First-principles data

Calculations on aqueous [VCl2(OH)2(H2O)2]⁻ (octahedral, triplet) with B3LYP-D4/C-PCM with no outer waters yield a V–Cl bond length of 2.460 Å, a r(V-OH) of 1.884 Å, a shortest bond distance between vanadium and an aqua ligand of 2.193 Å and a longest V–O(aqua) distance of 2.213 Å.